First-principles data

transition-state theory on r2SCAN+rVV10 run on amorphous HfO2 with 6.7 OH per nm², reaction [C6H6N]* + ZrCl4 → Cl* + [C6H6N]ZrCl3 at a full inhibitor layer of aniline (bound by aniline + OH* → C6H6N* + H2O; 4.2 per nm²), 1.19 nm² cell, gas at 10 Pa (remark: not checked against measurements; one patch of a glass that a learned potential made; with estimated vibrations) finished: log₁₀ of the Arrhenius prefactor for the surface reaction starting from the adsorbed state, in s⁻¹, at 250 °C = 14.0, base-10 logarithm of the unimolecular rate constant from the adsorbed state in s⁻¹ at 250 °C = 0.5